DFT results

Compound; Symmetry; System; lab value; Theory; E_vac − E_VBM [eV]
Y3In2N5; R-3m; (11-20) surface, 6.9 Å film; -; DFT (PBE); 3.60
ZrGeTe4; Cmc21; (110) surface, 3.8 Å film; -; HSE06@PBE; 5.43
LiAgTe; F-43m; (110) surface, 9.2 Å film; -; DFT (PBE); 4.32
AlAs3Ga2(010) slab; Imm2, No. 44; film thickness 18.3 Å; -; r²SCAN+D3(BJ); 5.38
P4Sr3(010) slab; Fdd2, No. 43; film thickness 8.6 Å; -; DFT (PBE); 3.16
CFO3RbSr(11-20) slab; P-6m2, No. 187; film thickness 10.5 Å; -; r²SCAN+D3(BJ); 5.55
CdHgSSe; R3m; (11-20) surface, 8.6 Å film; -; hybrid DFT (HSE06); 6.23
gallium telluride; -; 2D sheet; -; DFT (LDA); 5.48
AlGaSb2(010) slab; Cm, No. 8; film thickness 6.6 Å; -; HSE06@PBE; 5.04
zinc-blende boron phosphide(110) slab; F-43m, No. 216; film thickness 11.3 Å; -; vdW-DF-C09; 5.51
ZrO2; P42/nmc; (100) surface, 10.8 Å film; -; DFT (PBEsol); 5.82
Ga3InP4(11-20) slab; P3m1, No. 156; film thickness 9.9 Å; -; DFT (r2SCAN); 5.59
HfO6Sr2Zr(100) slab; I4/m, No. 87; film thickness 8.7 Å; -; DFT (PBE); 5.82
Ge3SSeTe(010) slab; Cm, No. 8; film thickness 10.0 Å; -; DFT (PBE); 4.98
AsGaIn2P2(010) slab; Imm2, No. 44; film thickness 18.4 Å; -; HSE06@PBE; 5.33
MoNaO2(11-20) slab; R-3m, No. 166; film thickness 5.6 Å; -; DFT (PBEsol); 2.07
hafnium titanate(001) slab; P21, No. 4; film thickness 10.2 Å; -; DFT (PBE); 3.93
YNbO4; P2/c; (001) surface, 7.9 Å film; -; DFT (PBEsol); 7.21
Ge2CO2; I-4m2; sheet, 1 layer; -; PBE+D3(BJ); 7.54
4H-silicon carbide(10-10) slab; P63mc, No. 186; 10.7-Å-thick slab passivated with hydrogen; -; DFT (PBEsol); 4.97
KH; Fm-3m; (110) surface, 7.9 Å film; -; LAK; 3.65
zinc-blende cadmium sulfide(110) slab; F-43m, No. 216; film thickness 10.5 Å; CdS (phase not stated): ionisation energy = 6.7 eV (single crystal, (110) face, 1x1 surface); DFT (LDA); 6.18
wurtzite cadmium oxide(10-10) slab; -; film thickness 9.4 Å; -; PBE+D3(BJ); 5.59
Cd2ZnTe3; Imm2; (010) surface, 20.2 Å film; -; HSE06@PBE; 5.56